Q: What does r2SCAN+U give for NaBaCe2(CO3)4F [P63/mmc]?
A: The bulk modulus K is 84 GPa.

Q: What does r2SCAN give for BaAsO3 [P1]?
A: The bulk modulus K is 27 GPa.

Task: estimate the r2SCAN result for Ag4In3Sn2 [C2/m].
Answer: bulk modulus K 58 GPa

Task: estimate the r2SCAN+U result for Fe2Ge3O8 [C2/m].
Answer: bulk modulus K 165 GPa